First-principles data

Within RPBE, Cl_Si at the Σ3 (111)[11̄0] STGB in fluorite-structured NiSi₂ (areal solute density 1/0.88 nm⁻²) (remark: not checked against measurements) is found to have an E_seg,min (from a substitutional site in bulk NiSi₂, negative if bound) of -1.95 eV.